{"formula": "interstitial O near the interface of amorphous HfO2 on amorphous InGa3Zn2O8", "case": "0.7 Å into the amorphous HfO2 from interface 1, bonded to 1 O at charge +2, bonded to 2 Hf + 2 Zn at charge -2", "xc": "hybrid DFT (HSE06)", "remark": "one site in one model; not converged with the cell's size; its depth differs with its charge; this method missed its lab check", "+2/+1 trap level above the valence band edge of amorphous InGa₃Zn₂O₈ [eV]": 1.35, "E_C − E_t (+2/+1, a-InGa₃Zn₂O₈) [eV]": 1.51, "+2/+1 trap level above the valence band edge of amorphous HfO₂ [eV]": 0.79, "E_C − E_t (+2/+1, a-HfO₂) [eV]": 4.76}